Simulation summary

crystal & system & theory & remark & initial-state contribution to the O 1s binding energy shift from the average over O atoms in the defect-free film [eV] & O 1s binding energy shift in the initial-state approximation, relative to the same atom without the defect [eV] \\
\hline
amorphous InGaZnO4 (cooled at 3 K/ps) & O atom (bonded to 1 In and 3 Ga; 2.48 Å from the defect) at interstitial H (charge -1; as a hydroxyl; nearest metals Zn at 2.5 Å, Ga at 2.7 Å, Ga at 2.8 Å, Zn at 2.8 Å and In at 2.9 Å) & r2SCAN & not checked against measurements; a learned potential made the glass; metals trap two of the electrons, and in HSE06 such forms are almost never as stable as charge +1; without the cell's charged background, about 0.2 eV higher per unit of positive charge; with the core hole its sign may differ & -0.19 & 0.06 \\